DFT results

compound, system, method, remark, "stable defect charge at E_F − E_V = 0, with E_V that of a-InGaZn4O7 [e]", "q(E_F = E_CBM), a-InGaZn4O7 [e]"
interstitial oxygen near the interface between amorphous Al2O3 and the underlying amorphous InGaZn4O7, "within amorphous Al2O3, 5.4 Å off interface 2, attached to 1 O in charge state q = +2, to 4 Al in charge state q = -2", r2SCAN meta-GGA, one site in one model; shallow levels aren't counted; the defect moves or rebonds away from this site; its depth differs with its charge, 0.00, -2